First-principles data

According to rVV10, PdSnSe4 in P21/c, no. 14 has a polycrystalline transverse sound velocity of 1.424 km/s and a Debye temperature (elastic) of 163.7 K.

At the r2SCAN level, PtCo4Ni3 in P3m1, no. 156 shows a polycrystalline transverse sound velocity of 2.933 km/s and a Debye temperature (elastic) of 433.0 K.